Computed values

At the PBEsol level, neutral antisite Pd on the Ni sublattice (Pd_Ni) in cubic MgScPdNi (F-43m) (32-atom cell, μi = μi(pure element)) shows a formation energy of -1.02 eV.